## ScSe2Te2Y (space group No. 15)
HSE06 hybrid DFT results
calculated smallest direct gap: 1.22 eV

## NiPt2Se3 (space group No. 135)
HSE06 hybrid DFT results
calculated smallest direct gap: 1.17 eV
calculated density: 9.97 g/cc